Computed values

Formula & Symmetry & Method & Mixing energy relative to Fe$_{3}$Ge and Fe$_{3}$Si in the Fm$\bar{3}$m structure [meV atom⁻¹] \\
\hline
Fe$_{6}$SiGe & P4/mmm & SevenNet-0 (machine-learned potential) & -2.762 \\